Relaxed structures from a DFT study of C on Al's site at the threading mixed (a+c) dislocation in AlN (P63mc)

They can include metastable forms and reference structures, such as a clean host or a free molecule. Learned potentials proposed many of the starting structures, and made any amorphous part.

The defect in the dipole's cell (Al335CN336, charge +1), relaxed in r2SCAN:
672
Lattice="18.421 -18.8895 1.8583 18.7425 18.8895 -2.6399 0 0 9.9566" pbc="T T T"
N 22.884 11.659 -1.561
N 16.702 11.745 -1.484
Al 27.474 7.239 -1.41
N 21.063 9.141 -1.428
N 18.484 9.165 -1.399
N 19.808 11.385 -1.35
N 15.298 14.498 -1.374
Al 25.902 9.856 -1.276
N 18.484 14.34 -1.257
N 21.524 14.318 -1.287
Al 24.413 7.222 -1.074
Al 13.525 9.948 -1.146
Al 26.06 4.589 -1.042
Al 15.131 7.217 -0.989
Al 22.817 9.911 -0.984
Al 24.457 12.523 -1.024
N 17.303 17.118 -0.98
N 20.38 17.069 -0.982
Al 18.322 7.243 -0.865
Al 21.312 7.231 -0.892
C 19.786 9.908 -0.872
Al 16.704 9.96 -0.926
Al 15.13 12.66 -0.937
Al 27.89 2.035 -0.765
Al 16.853 4.54 -0.792
Al 19.962 4.517 -0.759
Al 23.025 4.541 -0.836
Al 18.281 12.528 -0.788
Al 21.406 12.513 -0.815
Al 34.486 0.976 -0.654
Al 31.405 1.246 -0.674
Al 24.846 1.859 -0.665
Al 18.686 1.821 -0.571
Al 21.774 1.822 -0.593
Al 16.956 15.298 -0.617
Al 20.058 15.258 -0.58
Al 29.573 -0.483 -0.512
Al 23.594 -0.878 -0.369
Al 26.663 -0.799 -0.373
N 31.869 4.674 -0.311
Al 18.896 17.994 -0.286
Al 25.464 -3.563 -0.093
Al 9.439 0.452 -0.071
Al 33.411 3.702 -0.102
N 30.397 -4.282 -0.006
N 7.098 4.415 -0.013
Al 28.654 -3.454 0.131
Al 6.546 0.775 0.053
Al 3.488 0.864 0.057
Al 27.198 -6.242 0.2
Al 13.178 -3.683 0.233
N 28.973 4.647 0.322
N 8.845 7.103 0.309
Al 5.43 3.537 0.387
N 10.382 4.272 0.486
N 27.429 7.253 0.468
N 10.42 9.921 0.468
Al 30.361 -6.124 0.558
N 8.706 -4.672 0.627
Al 8.622 3.434 0.604
N 25.881 9.88 0.607
Al 11.763 -6.376 0.704
Al 30.544 3.877 0.717
Al 7.2 6.209 0.704
N 11.977 7.12 0.66
N 19.784 9.894 0.698
N 7.156 -7.278 0.786
N 26.047 4.565 0.838
N 24.403 7.216 0.809
N 13.537 9.946 0.769
N 32.628 -1.593 0.896
Al 29.012 6.403 0.881
N 15.139 7.199 0.92
N 22.844 9.896 0.886
N 24.402 12.556 0.862
Al 10.241 -9.023 0.971
Al 10.264 -3.881 0.991
N 13.686 4.417 0.97
Al 10.368 6.126 1.049
N 18.282 7.21 1.019
N 21.356 7.2 0.982
Al 27.464 9.009 1.033
N 16.672 9.931 0.958
N 15.159 12.667 0.972
Al 32.221 -3.413 1.089
N 27.94 1.958 1.118
N 16.863 4.509 1.116
N 19.977 4.512 1.142
N 23.041 4.518 1.057
N 18.279 12.598 1.097
N 21.37 12.58 1.061
Al 8.736 -6.42 1.197
N 5.806 -4.581 1.161
N 31.429 1.379 1.221
N 24.874 1.83 1.235
Al 11.946 8.976 1.202
N 34.499 1.015 1.251
N 12.504 1.614 1.333
N 15.613 1.771 1.32
N 18.708 1.806 1.332
N 21.796 1.807 1.309
Al 25.978 6.349 1.309
N 16.912 15.337 1.289
N 20.007 15.299 1.319
N 29.552 -0.525 1.358
Al 27.618 3.747 1.39
Al 13.561 6.26 1.424
Al 24.405 8.987 1.371
Al 13.517 11.786 1.367
N 7.786 -1.973 1.495
N 20.532 -0.906 1.542
N 23.614 -0.897 1.531
N 26.673 -0.834 1.521
Al 12.164 3.441 1.544
Al 15.079 9.024 1.465
Al 18.223 9.013 1.509
Al 21.329 8.989 1.481
Al 22.913 11.655 1.549
N 4.71 -1.855 1.6
N 11.321 -1.331 1.634
N 14.357 -0.992 1.638
N 17.446 -0.916 1.575
Al 34.259 -0.82 1.591
Al 24.614 3.636 1.648
Al 16.718 6.319 1.607
Al 22.926 6.308 1.553
Al 16.681 11.728 1.607
Al 19.825 11.684 1.583
N 18.847 18.036 1.613
N 22.323 -14.389 1.709
N 19.205 -14.342 1.722
Al 7.373 -3.751 1.722
N 22.354 -3.618 1.745
Al 31.314 -0.511 1.748
Al 15.327 3.588 1.723
Al 19.841 6.306 1.655
Al 15.257 14.457 1.687
N 19.251 -3.614 1.761
N 25.49 -3.59 1.815
N 9.412 0.481 1.791
Al 18.453 3.613 1.785
Al 21.553 3.61 1.763
N 33.388 3.776 1.768
Al 21.533 14.349 1.802
Al 18.434 14.381 1.823
Al 18.833 -17.985 1.936
N 16.15 -14.274 1.878
N 20.934 -11.687 1.872
N 24.085 -11.735 1.934
N 22.555 -9.019 1.94
N 20.945 -6.317 1.882
N 24.075 -6.319 1.927
N 16.177 -3.634 1.867
N 6.553 0.81 1.942
Al 23.38 0.918 1.949
Al 26.48 1 1.887
Al 29.584 1.394 1.916
N 17.835 -11.647 1.969
N 19.432 -8.992 1.96
N 17.845 -6.309 1.964
Al 4.372 -3.663 1.973
N 28.679 -3.47 2.03
Al 14.132 0.837 2.013
N 3.506 0.884 1.956
Al 17.202 0.898 1.997
Al 20.289 0.906 1.984
Al 33.041 1.993 2.022
N 16.341 -8.981 2.129
N 25.705 -9.024 2.066
N 27.228 -6.257 2.11
N 13.152 -3.759 2.1
Al 17.276 17.108 2.096
Al 20.353 17.064 2.093
Al 20.73 -15.299 2.208
N 14.765 -11.611 2.241
N 14.777 -6.343 2.183
Al 19.025 -1.803 2.215
Al 22.111 -1.8 2.194
Al 25.204 -1.761 2.21
Al 28.298 -1.623 2.212
Al 11.172 0.522 2.178
Al 17.661 -15.262 2.287
Al 15.952 -1.824 2.286
Al 9.485 -1.49 2.331
Al 6.333 -1.025 2.275
Al 3.231 -0.935 2.329
N 5.454 3.568 2.294
Al 19.374 -12.582 2.447
Al 22.476 -12.617 2.424
N 13.263 -8.975 2.444
Al 20.823 -4.507 2.385
Al 23.946 -4.496 2.412
Al 12.903 -1.968 2.395
Al 20.987 -9.902 2.513
Al 19.409 -7.199 2.527
Al 22.513 -7.21 2.502
N 30.415 -6.132 2.48
Al 17.745 -4.507 2.456
N 8.637 3.435 2.494
N 30.408 3.705 2.488
Al 16.317 -12.538 2.635
Al 17.901 -9.88 2.616
Al 24.111 -9.928 2.561
Al 25.656 -7.192 2.611
N 11.711 -6.345 2.583
Al 27.125 -4.408 2.565
Al 8.188 1.59 2.649
N 7.23 6.227 2.614
N 11.721 -11.599 2.662
Al 16.346 -7.204 2.691
Al 14.72 -4.552 2.653
Al 5.106 1.739 2.653
Al 2.023 1.795 2.652
Al 27.254 -9.943 2.758
N 10.139 -3.664 2.763
Al 31.957 4.601 2.799
N 28.95 6.365 2.762
Al 14.838 -9.857 2.875
N 10.196 -8.998 2.851
Al 28.804 -7.115 2.873
N 27.41 8.985 2.919
Al 13.293 -12.486 3.031
Al 13.295 -7.21 3.006
N 32.17 -3.436 2.969
Al 7.101 4.375 3.049
N 10.428 6.129 2.971
N 8.68 -6.366 3.076
Al 11.702 -4.554 3.097
Al 30.427 -4.292 3.076
N 11.987 8.966 3.12
N 25.919 6.319 3.195
Al 11.784 -9.855 3.259
N 27.517 3.675 3.256
N 13.594 6.25 3.335
N 24.353 8.974 3.259
N 13.55 11.793 3.284
Al 10.26 -7.25 3.444
N 12.149 3.454 3.438
Al 29.087 4.62 3.44
N 22.875 6.296 3.448
Al 8.813 7.091 3.37
N 15.11 9.027 3.376
N 18.242 9.031 3.419
N 21.286 9.001 3.381
N 22.882 11.658 3.434
N 34.222 -0.778 3.485
N 24.545 3.6 3.541
N 16.724 6.317 3.512
Al 10.388 9.916 3.53
N 16.707 11.742 3.512
N 19.824 11.679 3.488
N 7.273 -3.67 3.588
N 31.293 -0.527 3.619
N 15.311 3.573 3.632
Al 10.425 4.299 3.571
N 19.816 6.306 3.552
Al 27.482 7.239 3.566
N 15.294 14.504 3.604
Al 8.83 -4.627 3.743
N 18.422 3.596 3.689
N 21.504 3.587 3.662
Al 11.953 7.13 3.72
Al 25.928 9.858 3.707
N 18.458 14.401 3.729
N 21.542 14.361 3.698
N 18.851 -17.965 3.838
N 26.429 0.955 3.79
N 29.537 1.331 3.807
Al 13.506 9.948 3.835
Al 7.216 -7.259 3.883
N 4.308 -3.614 3.865
N 14.106 0.805 3.91
N 17.168 0.868 3.898
N 20.245 0.876 3.885
N 23.33 0.883 3.851
N 33.026 2.045 3.903
Al 26.065 4.585 3.937
Al 24.43 7.215 3.899
Al 32.626 -1.653 3.969
Al 13.66 4.456 4.031
Al 15.114 7.209 3.984
Al 16.67 9.92 4.027
Al 22.854 9.873 3.963
Al 24.457 12.524 3.955
Al 15.132 12.661 4.041
N 17.293 17.141 4.001
N 20.377 17.087 3.996
N 20.747 -15.276 4.111
N 18.984 -1.834 4.115
N 22.073 -1.832 4.096
N 25.17 -1.799 4.112
N 28.258 -1.684 4.108
N 11.154 0.553 4.054
Al 23.034 4.528 4.147
Al 18.265 7.237 4.09
Al 21.361 7.225 4.066
Al 19.783 9.9 4.052
Al 21.387 12.56 4.149
N 17.667 -15.236 4.182
N 15.911 -1.862 4.183
N 9.426 -1.385 4.235
N 6.274 -0.972 4.178
N 3.175 -0.89 4.229
Al 27.891 2.033 4.214
Al 16.841 4.524 4.19
Al 19.961 4.519 4.218
Al 18.303 12.587 4.175
N 19.373 -12.564 4.344
N 22.49 -12.595 4.328
Al 5.827 -4.599 4.258
N 20.794 -4.528 4.285
N 23.93 -4.517 4.32
N 12.883 -2.022 4.275
Al 34.485 0.976 4.323
Al 31.404 1.247 4.303
Al 24.848 1.854 4.314
N 20.982 -9.894 4.414
N 19.385 -7.207 4.424
N 22.506 -7.217 4.406
N 17.703 -4.534 4.351
Al 12.504 1.676 4.403
Al 15.595 1.797 4.395
Al 18.686 1.819 4.408
Al 21.773 1.82 4.386
Al 16.942 15.326 4.369
Al 20.056 15.28 4.397
N 16.301 -12.516 4.522
N 17.88 -9.873 4.509
N 24.124 -9.922 4.469
N 25.668 -7.204 4.525
N 14.658 -4.587 4.538
N 27.126 -4.442 4.482
Al 29.573 -0.484 4.465
N 8.136 1.652 4.54
Al 17.367 -17.048 4.563
N 16.303 -7.216 4.581
Al 7.736 -2.044 4.594
Al 20.511 -0.891 4.619
Al 23.594 -0.879 4.609
Al 26.663 -0.8 4.605
N 1.978 1.837 4.551
N 5.063 1.785 4.552
N 27.285 -9.952 4.675
Al 4.685 -1.874 4.678
Al 11.292 -1.212 4.729
Al 14.343 -0.952 4.713
Al 17.429 -0.895 4.652
N 31.867 4.673 4.666
Al 18.891 18.005 4.695
Al 19.244 -14.376 4.803
Al 22.345 -14.418 4.783
N 14.798 -9.863 4.761
N 28.841 -7.133 4.792
Al 19.238 -3.598 4.839
Al 22.334 -3.601 4.819
N 13.247 -12.505 4.909
Al 20.949 -11.7 4.95
N 13.237 -7.236 4.891
Al 25.464 -3.563 4.885
Al 9.438 0.451 4.907
Al 33.411 3.702 4.877
Al 16.211 -14.315 4.969
Al 24.079 -11.747 5.003
Al 19.444 -8.99 5.041
Al 22.549 -9.016 5.014
Al 17.851 -6.297 5.047
Al 20.938 -6.305 4.96
Al 24.055 -6.304 4.999
N 11.616 -4.634 4.967
N 30.395 -4.281 4.971
Al 16.177 -3.609 4.951
Al 6.546 0.774 5.03
Al 3.488 0.863 5.035
N 7.099 4.415 4.965
Al 17.871 -11.661 5.055
N 11.734 -9.878 5.141
Al 25.683 -9.024 5.133
Al 28.653 -3.453 5.109
Al 16.37 -8.98 5.217
Al 27.197 -6.241 5.178
Al 13.178 -3.684 5.211
Al 14.822 -11.633 5.334
N 10.198 -7.28 5.324
Al 14.8 -6.323 5.277
N 28.973 4.648 5.302
N 8.845 7.103 5.288
Al 5.43 3.536 5.365
N 27.427 7.255 5.446
N 10.423 9.921 5.448
Al 13.308 -8.987 5.538
Al 30.36 -6.123 5.536
N 10.382 4.273 5.465
N 8.709 -4.67 5.604
Al 8.622 3.434 5.583
N 11.977 7.122 5.639
N 25.874 9.882 5.593
Al 11.764 -6.375 5.682
Al 30.544 3.876 5.698
Al 7.201 6.209 5.683
Al 11.784 -11.627 5.76
N 7.161 -7.277 5.764
N 26.046 4.568 5.817
N 24.402 7.221 5.786
N 13.543 9.948 5.754
N 24.396 12.557 5.841
Al 10.25 -9.022 5.949
N 32.626 -1.589 5.876
N 13.687 4.419 5.949
Al 29.01 6.405 5.86
N 15.137 7.202 5.896
N 19.777 9.907 5.928
N 22.811 9.885 5.871
N 15.163 12.668 5.949
Al 10.266 -3.878 5.97
N 23.038 4.528 6.041
Al 10.37 6.127 6.027
N 21.354 7.244 5.983
N 18.279 7.25 6.013
Al 27.457 9.01 6.015
N 16.702 9.917 5.953
N 5.809 -4.578 6.139
Al 32.216 -3.411 6.067
N 27.939 1.959 6.097
N 16.866 4.518 6.1
N 19.978 4.52 6.116
N 18.308 12.59 6.096
N 21.337 12.571 6.065
Al 8.739 -6.417 6.175
N 34.495 1.025 6.23
N 31.426 1.383 6.199
N 24.873 1.833 6.215
Al 11.951 8.976 6.183
N 29.551 -0.524 6.336
N 12.504 1.615 6.311
N 15.614 1.775 6.3
N 18.709 1.81 6.311
N 21.796 1.81 6.287
Al 25.973 6.353 6.287
Al 24.383 8.99 6.344
Al 13.52 11.787 6.345
N 16.915 15.337 6.276
N 20.007 15.307 6.297
Al 27.616 3.749 6.368
Al 13.564 6.264 6.403
Al 15.097 9.025 6.44
N 17.323 -17.005 6.461
N 7.786 -1.971 6.473
N 20.532 -0.904 6.52
N 23.614 -0.896 6.509
N 26.673 -0.833 6.499
Al 12.166 3.443 6.522
Al 22.918 6.324 6.527
Al 21.281 9.025 6.548
Al 22.901 11.653 6.508
N 4.713 -1.846 6.58
N 11.32 -1.332 6.612
N 14.357 -0.991 6.617
N 17.446 -0.914 6.553
Al 34.253 -0.807 6.573
Al 24.612 3.641 6.627
Al 16.724 6.336 6.58
Al 19.838 6.317 6.612
Al 18.272 9.046 6.577
Al 19.819 11.624 6.639
Al 16.689 11.726 6.566
N 18.848 18.04 6.593
N 22.323 -14.39 6.688
N 19.204 -14.343 6.7
Al 7.375 -3.751 6.7
N 19.251 -3.614 6.739
N 22.354 -3.617 6.724
Al 31.312 -0.509 6.726
Al 15.329 3.594 6.701
Al 21.551 3.615 6.74
N 33.385 3.781 6.748
Al 15.258 14.455 6.666
N 16.177 -3.633 6.845
N 25.49 -3.59 6.794
N 9.412 0.482 6.77
Al 18.456 3.618 6.762
Al 21.525 14.343 6.775
Al 18.443 14.373 6.793
Al 18.832 -17.986 6.914
N 16.149 -14.275 6.856
N 20.934 -11.687 6.851
N 24.085 -11.735 6.913
N 17.834 -11.647 6.947
N 19.432 -8.992 6.939
N 22.555 -9.019 6.919
N 17.845 -6.309 6.942
N 20.945 -6.317 6.861
N 24.075 -6.319 6.905
N 6.554 0.812 6.921
N 3.506 0.889 6.934
Al 23.38 0.92 6.927
Al 26.479 1.001 6.865
Al 29.582 1.393 6.895
N 25.706 -9.024 7.044
Al 4.381 -3.65 6.957
N 28.679 -3.469 7.008
Al 14.132 0.839 6.991
Al 17.203 0.9 6.975
Al 20.289 0.907 6.962
Al 33.038 1.999 7.002
N 16.341 -8.982 7.107
N 27.229 -6.257 7.089
N 13.151 -3.759 7.079
Al 17.277 17.107 7.073
Al 20.353 17.065 7.071
Al 20.73 -15.299 7.186
N 14.764 -11.611 7.219
N 14.777 -6.343 7.162
Al 19.025 -1.802 7.194
Al 22.111 -1.8 7.173
Al 25.203 -1.76 7.189
Al 28.297 -1.623 7.191
Al 11.173 0.522 7.156
Al 17.661 -15.263 7.265
Al 15.953 -1.823 7.264
Al 9.485 -1.488 7.31
Al 6.335 -1.021 7.254
Al 3.231 -0.928 7.308
N 5.454 3.57 7.273
Al 19.374 -12.582 7.425
Al 22.476 -12.617 7.403
N 13.261 -8.975 7.423
Al 17.745 -4.506 7.435
Al 20.823 -4.507 7.363
Al 23.946 -4.496 7.391
Al 12.902 -1.967 7.373
Al 20.987 -9.902 7.492
Al 24.112 -9.928 7.54
Al 19.409 -7.199 7.506
Al 22.514 -7.21 7.48
N 30.416 -6.131 7.459
Al 27.125 -4.408 7.543
N 8.638 3.436 7.473
N 30.407 3.709 7.469
Al 16.317 -12.539 7.613
N 11.72 -11.599 7.64
Al 17.901 -9.88 7.595
Al 25.656 -7.192 7.59
N 11.709 -6.345 7.562
Al 14.72 -4.552 7.631
Al 8.189 1.592 7.627
Al 5.106 1.741 7.631
Al 2.023 1.798 7.631
N 7.232 6.227 7.593
Al 27.256 -9.943 7.737
Al 16.345 -7.204 7.67
N 10.138 -3.664 7.742
N 28.945 6.368 7.741
N 10.192 -8.998 7.831
Al 31.956 4.605 7.779
N 8.869 8.938 7.796
Al 14.837 -9.857 7.853
Al 28.806 -7.115 7.852
N 32.172 -3.436 7.949
N 27.394 8.985 7.901
Al 13.292 -12.486 8.009
Al 13.294 -7.21 7.985
Al 7.102 4.376 8.028
N 10.432 6.13 7.95
N 8.677 -6.366 8.054
Al 11.701 -4.555 8.076
Al 30.429 -4.293 8.056
N 12.001 8.967 8.101
Al 11.781 -9.855 8.239
N 27.513 3.679 8.234
N 25.905 6.327 8.176
N 24.293 8.982 8.24
N 13.607 6.258 8.315
Al 8.815 7.091 8.348
N 13.554 11.793 8.262
Al 10.257 -7.249 8.423
N 12.153 3.458 8.416
Al 29.084 4.622 8.418
N 22.845 6.335 8.423
N 15.164 9.034 8.356
N 34.222 -0.777 8.466
N 24.538 3.611 8.518
Al 10.428 4.301 8.55
N 19.817 6.297 8.509
N 16.757 6.365 8.488
Al 10.395 9.916 8.508
N 7.271 -3.67 8.567
N 31.293 -0.526 8.597
N 15.319 3.588 8.608
N 21.503 3.59 8.638
Al 8.829 -4.627 8.722
N 18.424 3.6 8.666
Al 11.96 7.13 8.7
N 18.848 -17.957 8.816
N 23.33 0.885 8.828
N 26.428 0.958 8.768
N 29.536 1.333 8.785
Al 7.211 -7.257 8.862
N 4.306 -3.614 8.85
Al 32.626 -1.654 8.946
N 14.109 0.81 8.888
N 17.169 0.871 8.875
N 20.246 0.879 8.863
N 33.026 2.045 8.883
N 11.155 0.555 9.032
Al 13.664 4.461 9.01
N 20.747 -15.274 9.09
N 18.984 -1.833 9.093
N 22.073 -1.831 9.074
N 25.17 -1.798 9.09
N 28.257 -1.683 9.086
N 17.666 -15.232 9.161
Al 5.824 -4.599 9.238
N 15.911 -1.86 9.161
N 9.426 -1.385 9.213
N 6.274 -0.972 9.157
N 3.175 -0.888 9.208
N 19.373 -12.563 9.322
N 22.49 -12.595 9.306
N 17.703 -4.533 9.329
N 20.794 -4.527 9.264
N 23.931 -4.517 9.299
N 12.884 -2.02 9.253
N 20.982 -9.894 9.392
N 24.125 -9.922 9.448
N 19.385 -7.207 9.402
N 22.506 -7.216 9.384
Al 12.505 1.678 9.381
Al 15.599 1.803 9.372
Al 17.365 -17.043 9.542
N 16.3 -12.514 9.5
N 17.88 -9.872 9.488
N 25.669 -7.204 9.503
N 14.658 -4.587 9.516
N 27.127 -4.442 9.46
N 8.136 1.653 9.518
N 1.978 1.838 9.53
N 5.063 1.786 9.531
N 16.302 -7.216 9.559
Al 7.736 -2.044 9.572
Al 17.429 -0.894 9.63
Al 20.512 -0.89 9.597
N 14.797 -9.862 9.74
Al 4.684 -1.873 9.656
Al 11.292 -1.212 9.707
Al 14.344 -0.949 9.691
Al 19.243 -14.374 9.782
Al 22.345 -14.417 9.761
N 28.843 -7.133 9.771
Al 19.238 -3.597 9.817
Al 22.334 -3.6 9.797
Al 16.21 -14.312 9.948
N 13.245 -12.502 9.888
Al 20.949 -11.699 9.928
N 13.235 -7.236 9.869
Al 20.938 -6.305 9.938
N 11.616 -4.634 9.946
Al 16.177 -3.609 9.929
Al 17.87 -11.66 10.033
Al 24.08 -11.746 9.981
Al 19.444 -8.99 10.019
Al 22.55 -9.016 9.992
Al 17.851 -6.296 10.025
Al 24.056 -6.304 9.977
N 11.728 -9.877 10.121
Al 25.685 -9.024 10.111
Al 16.369 -8.979 10.195
Al 14.821 -11.632 10.312
N 10.195 -7.281 10.303
Al 14.799 -6.323 10.255
Al 13.305 -8.987 10.517
Al 11.781 -11.626 10.739
N 17.323 -17.003 11.44
